Simulation summary

We ran HISS on As at the Si position complexed with Cl at the C position (As_Si–Cl_C) in 4H-carborundum (Si_h–C_k site pair, total magnetization 1 μ_B (q = +3) and 0 μ_B (q = +2)) (remark: the pair isn't bound at some charges; such values missed their lab check) and found that its structural relaxation energy of the q = +3 state from the atomic positions of the q = +2 state is 0.59 eV, its SHR in charge state +3, from the geometry of charge state +2 is 19, its effective phonon energy at charge +3, +3/+2 configuration coordinate is 28 meV, its structural relaxation energy of the q = +2 state from the atomic positions of the q = +3 state is 0.57 eV, its SHR in charge state +2, from the geometry of charge state +3 is 14 and its effective phonon energy at charge +2, +3/+2 configuration coordinate is 37 meV.